Calculated properties

initially bare Pd(111), after adsorbing 7.6 H per nm², removal of one surface atom as Pd(g), 0.79 nm² cell; RPBE//r²SCAN+rVV10 (remark: not checked against measurements; an upper bound; its electronic state is in doubt; r2SCAN+rVV10's magnetism here may be an artefact); removal energy (at the easiest site found, with any ligands taken from the surface) 3.85 eV
H-decorated MoS2 single layer, 2.9 H adatoms per nm², removal of one surface atom as SH(g), 1.40 nm² cell; r²SCAN+rVV10 (remark: not checked against measurements; an upper bound); removal energy (at the easiest site found, with any ligands taken from the surface) -0.43 eV
initially clean m-ZrO2(-111) with an adsorbed HCl density of 5.3 × 10¹⁴ cm⁻², removal of one surface atom as ZrCl4(g), 1.33 nm² cell; RPBE//r²SCAN+rVV10 (remark: not checked against measurements; a rebuilt layer, which a real surface needn't reach; an upper bound); removal energy (at the easiest site found, with any ligands taken from the surface) 2.45 eV
F/TiN(100) with 22.4 F atoms nm⁻² adsorbed on the originally clean surface, removal of one surface atom as NF3(g), 0.71 nm² cell; r²SCAN+rVV10 (remark: not checked against measurements; a rebuilt layer, which a real surface needn't reach; an upper bound; the slab may be too thin); removal energy (at the easiest site found, with any ligands taken from the surface) 12.86 eV
Si(110):H, one H on each top Si atom, after substituting Cl for 7.2 H per nm², removal of one surface atom as SiCl4(g), 1.25 nm² cell; RPBE//r²SCAN+rVV10 (remark: not checked against measurements; an upper bound); removal energy (at the easiest site found, with any ligands taken from the surface) 2.01 eV
AlN(10-10), with one OH on each top Al and one H on each top N, after adsorbing 4.3 HF per nm², removal of one surface atom as AlF3(g), 0.93 nm² cell; rev-vdW-DF2//r²SCAN+rVV10 (remark: not checked against measurements; a rebuilt layer, which a real surface needn't reach; an upper bound; the starting surface has a lower form); removal energy (at the easiest site found, with any ligands taken from the surface) 3.85 eV
Cl/Mo(100) with 5.1 Cl atoms nm⁻² adsorbed on the originally clean surface, removal of one surface atom as Mo(g), 0.79 nm² cell; r²SCAN+rVV10 (remark: not checked against measurements; a rebuilt layer, which a real surface needn't reach; an upper bound; r2SCAN+rVV10's magnetism here may be an artefact); removal energy (at the easiest site found, with any ligands taken from the surface) 7.00 eV
diamond(100)(2×1) + 15.8 H/nm², adsorbed on the bare symmetric-dimer surface, removal of one surface atom as CH(g), 1.01 nm² cell; RPBE//r²SCAN+rVV10 (remark: not checked against measurements; an upper bound; r2SCAN+rVV10's magnetism here may be an artefact); removal energy (at the easiest site found, with any ligands taken from the surface) 10.03 eV